When an interstitial carbon impurity at the 104° asymmetrical (2 -3 5)/(-1 0 -1) boundary in NiSi (MnP prototype) (MLFF-screened site, rank 133 out of 147 counting from the most stable, areal solute concentration 0.79 atoms/nm²) is calculated with RPBE (remark: not checked against measurements; may depend on the cell's size), the segregation energy with the solute's ground-state site in bulk NiSi taken as zero (negative when bound) is 0.21 eV.